DFT results

Formula	Space group	System	Theory	Result
ordered Hf0.25Zr0.75O2	Pmm2	(001)-plane biaxial strain: +2%	DFT (PBE)	calculated electronic band gap 3.73 eV
HfSi3O8	C2/m	keeping the GeSi3O8 lattice	DFT (PBEsol)	hole effective mass (harmonic mean over directions) 1.445 m0
PtNi3GeSi3	Pm	-	DFT (PBEsol)	heat of formation -0.56 eV atom⁻¹
WSe2	-	sheet, on the lattice of WS2	PET-OMAD-S (machine-learned potential)	lowest zone-center optical phonon frequency (negative if imaginary) 168.9 cm-1
ScNiZn	Cmcm	-	r²SCAN+rVV10	average volume per atom 15.1 A^3/atom
La3Mn3Sn4	Fdd2	-	DFT (PBE)	magnetization M 0.00 μ_B/atom
GeSb2S2Te2	-	ultrathin sheet	DFT (PBEsol)	calculated electronic band gap 0.20 eV
Ba2TiSnO6	Fm-3m	+1.6% biaxial strain in the (001) plane	rigid-ion Morse (force field)	strain-induced change in total energy 4.911 meV per atom; average in-plane stress (tensile positive) 3.574 GPa